Simulation summary

When the (001) facet of intermetallic RbHg<sub>2</sub> in Imma, no. 74 (terminated by 2 Hg over Rb) is calculated with r²SCAN, the workfunction is 2.92 eV.
We ran r²SCAN on the (10-10) facet of intermetallic Ti<sub>3</sub>Fe<sub>2</sub>Ga<sub>3</sub> in P-62m, no. 189 (terminated by Ga over Fe) and found that its workfunction is 4.57 eV.
When the (0001) facet of C14 MgCo<sub>2</sub> (terminated by Mg over 3 Co) is calculated with r²SCAN, the workfunction is 3.19 eV.
When the DyPd2Ga(101) surface in Pnma, #62 (Dy-terminated, with Dy and Pd2Ga beneath) is calculated with r²SCAN, the workfunction is 3.18 eV.
When the (100) facet of intermetallic Pr<sub>9</sub>Ga<sub>4</sub> in I4/m, no. 87 (terminated by Pr over Pr and PrGa) is calculated with r²SCAN, the workfunction is 3.00 eV.
We ran r²SCAN on the (110) surface of ScNb2Al4 in I4/mmm (ending in ScAl2 over Al) and found that its workfunction is 4.42 eV.
When the (100) facet of AlTa<sub>3</sub>N<sub>4</sub> (aluminum tantalum nitride) in Pm-3m, no. 221 (terminated by AlTaN<sub>2</sub> over Ta<sub>2</sub>N<sub>2</sub>) is calculated with r²SCAN, the workfunction is 3.10 eV.
We ran r²SCAN+rVV10 on the (0001) facet of 1T-titanium(IV) selenide in P-3m1, no. 164 (terminated by Se over Ti) and found that its workfunction is 5.54 eV.
When the (110) facet of Sc<sub>4</sub>GeTe<sub>3</sub> in Cmmm, no. 65 (terminated by half a plane of Te over 2 Sc) is calculated with r²SCAN, the workfunction is 4.50 eV.
When the (100) surface of Cu2MnAl Heusler alloy in Fm-3m (ending in half a plane of Cu over MnAl) is calculated with r²SCAN, the workfunction is 4.42 eV.
We ran r²SCAN on the (110) surface of ThRu4P12 in Im-3 (ending in half a plane of P over Ru2P2) and found that its workfunction is 4.79 eV.
We ran r²SCAN on the (001) facet of GdFe<sub>2</sub>Si<sub>2</sub> (gadolinium iron silicide) in I4/mmm, no. 139 (terminated by Gd over Si) and found that its workfunction is 2.53 eV.
We ran r²SCAN on the (001) surface of U2RhIn8 in P4/mmm (ending in UIn over 2 In) and found that its workfunction is 3.36 eV.
We ran r²SCAN on the (10-11) facet of intermetallic Sr<sub>2</sub>Mg<sub>17</sub> in P6<sub>3</sub>/mmc, no. 194 (terminated by 3 Mg over Sr) and found that its workfunction is 3.45 eV.
When the (103) facet of CaMnIrGe<sub>2</sub> (calcium manganese iridium germanide) in I-4m2, no. 119 (terminated by half a plane of Mn over Ir) is calculated with r²SCAN, the workfunction is 3.75 eV.
When the (10-1) facet of Mn<sub>3</sub>O(PO<sub>4</sub>)<sub>3</sub> in P2<sub>1</sub>/m, no. 11 (terminated by 2 O over Mn, half a plane of O and P) is calculated with r²SCAN (remark: The work function lies outside the usual range, so it may be wrong), the workfunction is 7.40 eV.
When the (001) facet of SrNi<sub>2</sub>As<sub>2</sub> (strontium nickel arsenide) in I4/mmm, no. 139 (terminated by Sr over As) is calculated with r²SCAN, the workfunction is 2.91 eV.
We ran r²SCAN on the (11-21) surface of YCuIn in P-62m (ending in 2 Cu over 2 Y) and found that its workfunction is 3.46 eV.
We ran r²SCAN on the (001) facet of Ta<sub>3</sub>AlC (tantalum aluminum carbide) in Cmcm, no. 63 (terminated by TaAl over Ta) and found that its workfunction is 4.22 eV.
We ran r²SCAN on the (010) facet of ErNiB<sub>4</sub> (erbium nickel boride) in Pbam, no. 55 (terminated by 2 B over Er) and found that its workfunction is 4.79 eV.
When the (100) facet of Si<sub>3</sub>C in P-4m2, no. 115 (terminated by half a plane of SiC over 2 Si) is calculated with r²SCAN, the workfunction is 4.92 eV.
When the (110) facet of Yb<sub>2</sub>MgSi<sub>2</sub> (ytterbium magnesium silicide) in P4/mbm, no. 127 (terminated by 2 Mg over Yb) is calculated with r²SCAN, the workfunction is 3.55 eV.
When the (0001) surface of C36 HfZn2 in P63/mmc (ending in Hf over Zn) is calculated with r²SCAN, the workfunction is 3.66 eV.
When the (001) surface of CoNi5 in P4/mmm (ending in Ni over Ni, Ni and Co) is calculated with r²SCAN, the workfunction is 4.99 eV.
When the (11-20) facet of intermetallic Mg<sub>13</sub>Ir<sub>3</sub> in R-3c, no. 167 (terminated by 4 Mg over 2 Mg) is calculated with r²SCAN, the workfunction is 3.46 eV.
When the (0001) surface of CaAuAs in P63/mmc (ending in half a plane of Ca over AuAs) is calculated with r²SCAN, the workfunction is 1.59 eV.
When the (110) facet of Ba<sub>3</sub>Nb<sub>16</sub>O<sub>23</sub> (barium niobium oxide) in Cmmm, no. 65 (terminated by O over NbO) is calculated with r²SCAN, the workfunction is 4.10 eV.
When the (11-20) surface of BaIrAl9 in P63/mmc (ending in Al over 2 Al) is calculated with r²SCAN, the workfunction is 3.68 eV.
When the (100) facet of Ca<sub>4</sub>Ti<sub>4</sub>O<sub>11</sub> (calcium titanium oxide) in P1, no. 1 (terminated by O over O and O) is calculated with r²SCAN, the workfunction is 2.60 eV.
When the (0001) facet of titanium aluminium carbide 312 MAX phase (terminated by Al over Ti) is calculated with r²SCAN, the workfunction is 4.33 eV.
When the (100) facet of B2 ErAu (terminated by Er over Au) is calculated with r²SCAN, the workfunction is 3.48 eV.
When the (-211) facet of ordered Ge<sub>0.1875</sub>Si<sub>0.8125</sub> in P1, no. 1 (terminated by GeSi<sub>7</sub> over Ge<sub>2</sub>Si<sub>6</sub>) is calculated with r²SCAN, the workfunction is 4.92 eV.